Calculated properties

monoclinic C₁₃H₁₀O₄S₂ (P2₁/m) by r2SCAN+rVV10 shifted to the HSE06 gap → Abbe number 9.5
monoclinic OsCuPbO₅ (C2/c) by r2SCAN+U → field gradient's asymmetry (Pb) 0.17
monoclinic TaLi₅O₅ (C2/m), point defect Ta_Li, 4i site at (0.29, 0, 0.15), under the growth conditions most favorable for the defect by r2SCAN with HSE06 band edges (remark: further charges may be stable) → formation energy with Fermi level at valence band top (charge +1) -0.42 eV
La6MnBi2 (P-62m) by r2SCAN+SOC → orbital moments (spins along c, Mn) -0.012 μB
VWNiIr (Pmmm), 193Ir Mössbauer spectrum by DFT-r2SCAN → quadrupole splitting (Ir) -1.92 mm/s, field gradient Vzz (Ir) -11.8 ×10²¹ V/m², field gradient's asymmetry (Ir) 0.58
tetragonal Be₄Te₃Se (P4̄m2) by DFT-r2SCAN (remark: signs depend on the cell's orientation) → Pockels coefficient (r51) 0.29 pm/V, Pockels coefficient (r13) 0.21 pm/V
trigonal CoF₃ (P3₁21) by r2SCAN+U → mean Bader basin volume (Co) 7.1 Å³, mean Bader basin volume (F) 14.7 Å³
tetragonal AlCuMn (P4/nmm) by DFT-r2SCAN (remark: With all its spins parallel, the crystal lies 31 meV per spin above this order in r2SCAN, which is far more than in the model. So its spins don't follow the model, and none of these values can be relied on) → Curie Weiss temperature -705 K
Cu2MgSiSeS3 (Cm) by DFT-r2SCAN → rms displacement along one axis at 0 K (Cu) 0.053 Å, rms displacement along one axis at 0 K (Mg) 0.062 Å, rms displacement along one axis at 0 K (Si) 0.048 Å, rms displacement along one axis at 0 K (Se) 0.042 Å, rms displacement along one axis at 0 K (S) 0.050 Å
monoclinic NbTl₂RbBr₈ (P2/m) by r2SCAN+rVV10 shifted to the HSE06 gap → direct absorption at 589 nm 13 per μm
amorphous Si₀.₈₁La₀.₁₉O₁.₉₀₅ by r2SCAN+U with HSE06's shift (remark: a learned potential made the glass) → calculated Tauc gap 6.583 eV, refractive index at 633 nm 1.606
tetragonal Sn₃AuPd₁₂ (P4/mmm) by DFT-r2SCAN → field gradient Vzz (Au) 2.24 ×10²¹ V/m², field gradient's asymmetry (Au) 0.00, quadrupole coupling size (Au) 29.6 MHz, highest NQR line (Au) 14.8 MHz
rhombohedral AgMgBa₂ (R3m) by r2SCAN+rVV10 → energy of formation -0.10 eV/atom
MgIn8Ga2 (Cmmm) by DFT-r2SCAN → energy above hull 89 meV/atom
Fm-3m ZrN(100) on P-62m TaN(11-20) by r2SCAN+rVV10 → work of separation 2.69 J/m², contact potential -3.01 eV
tetragonal PtMn₂Zr₃ (P4/mmm) by r2SCAN+SOC → magnetic anisotropy constant 1.43 MJ/m³, magnetic anisotropy energy 0.50 meV per magnetic atom